optB88-vdW//rev-vdW-DF2 predicts that RuO(OH)(a) → RuO2(a) + H(a) on the Ru(10-15) facet (remark: the same calculation in rev-vdW-DF2 missed its lab check) has an activation energy (Ea) relative to the adsorbed reactant state of 0.83 eV.
optB88-vdW//rev-vdW-DF2 gives the reaction Mo(PhEt)2* → Mo(PhEt)* + PhEt* on Mo(110) precovered with 9.1 H per nm² (1.75 nm² cell, PhEt: ethylbenzene) (remark: the same calculation in rev-vdW-DF2 missed its lab check on clean surfaces' barriers; the path may rise further; only an estimate, as no saddle converged) an activation energy (Ea) relative to the adsorbed reactant state of 1.25 eV.